Computed values

Zn2Ge5N8 (010) (No. 31) / r²SCAN / valence band maximum below the vacuum level 5.54 eV
Nb3Be2Ga2Si2 (No. 71), spin-orbit: if heavy / r²SCAN / phonon-limited resistivity at 300 K along the most conductive direction (r2SCAN, with any spin-orbit correction) 13.09 μΩ·cm / ratio of worst-direction to best-direction resistivity in r2SCAN, after any SOC correction 2.74 / phonon contribution to the resistivity at 77 K from Ziman's formula with the r2SCAN functional and any spin-orbit coupling (SOC) correction 2.13 μΩ·cm / phonon-limited TCR at 300 K (r2SCAN, including any SOC correction) 0.411 % per K / electron Drude lifetime τD at T = 300 K from r2SCAN, with spin–orbit correction if any 21.4 fs / r²SCAN intraband plasma frequency with spin-orbit coupling correction, if any 3.26 eV